With PBEsol with a finer k-mesh on r2SCAN+rVV10 geometries, we obtain for a wurtzite ZnO(0001) film sandwiched between Hf-terminated HfN(111) electrodes under short-circuit conditions (single-domain model, film thickness of 8 cation planes, HfN (rock salt) epitaxially strained to the film) (remark: the same calculation in r2SCAN+rVV10 missed its lab check; an interface reacted; sensitive to the k-mesh; a band edge is near the Fermi level in r2SCAN+rVV10, so carriers may spill into the film; includes any change in the interface's bonding) a change in the electron barrier on polarization switching (pointing away from the electrode minus toward it) of -0.07 eV. With HSE06, we obtain for interstitial H in amorphous Ga-Zn oxide (Ga:Zn = 1:5) (150-atom sample no. 2, Fermi level at the conduction band minimum, against ½H2) (remark: a learned potential made the glass; not checked against measurements) a formation energy at the most stable site (charge +1) of -1.23 eV. Calculations on the gas-phase protolysis Rh(EtCp)(cod) + N2H4 → Rh(NH2NH)(cod) + EtCpH (EtCpH: 1-ethylcyclopentadiene, cod: 1,5-cyclooctadiene) with ωB97M-V//ωB97X-D3(BJ) (remark: this method missed its lab check on activation energies; the saddle lies below the separated products) yield an activation enthalpy at 298 K (from separated reactants, singlet path) of 133.3 kJ/mol. Calculations on AlCl3 on the (111) surface of nickel with r2SCAN+rVV10//rev-vdW-DF2 (remark: the same calculation in rev-vdW-DF2 missed its lab check; some starts fell apart, so it may be short-lived) yield an adsorption energy (negative if bound) of -2.25 eV and a formation energy (against Al(s), HCl(g) and H2(g)) of -5.37 eV.